DFT results

Crystal & System & Functional & Remark & Result \\
\hline
Ba-doped polar orthorhombic Hf$_{0.75}$Zr$_{0.25}$O$_2$ (Pca2₁) with Ba on 6.25% of cation sites and charge-compensating vacancies on 3.12% of O sites & fully relaxed, single Hf$_{23}$Zr$_7$Ba$_2$O$_{62}$ SQS & r2SCAN+rVV10 & - & average AIM (Bader) charge of Ba 1.53 e; average AIM (Bader) charge of Hf 2.72 e; average AIM (Bader) charge of Zr 2.67 e; average AIM (Bader) charge of O -1.36 e \\
Ba-doped polar orthorhombic Hf$_{0.5}$Zr$_{0.5}$O$_2$ (Pca2₁) with Ba on 3.12% of cation sites and charge-compensating vacancies on 1.56% of O sites & film constrained in plane to the (001) net of the polar phase, biaxially strained by +2%, own lowest-energy orientation, alloy modeled by one Zr$_{16}$Hf$_{15}$BaO$_{63}$ SQS & r2SCAN+rVV10 & - & average AIM (Bader) charge of Ba 1.54 e; average AIM (Bader) charge of Hf 2.73 e; average AIM (Bader) charge of Zr 2.68 e; average AIM (Bader) charge of O -1.35 e \\
Ba-doped monoclinic HfO$_2$ (P21/c) with Ba on 6.25% of cation sites and charge-compensating vacancies on 3.12% of O sites & film constrained in plane to the (111) net of the polar phase, biaxially strained by 0%, own lowest-energy orientation, alloy modeled by one Hf$_{30}$Ba$_2$O$_{62}$ SQS & r2SCAN+rVV10 & the monoclinic phase is strongly distorted & average AIM (Bader) charge of Ba 1.55 e; average AIM (Bader) charge of Hf 2.72 e; average AIM (Bader) charge of O -1.36 e \\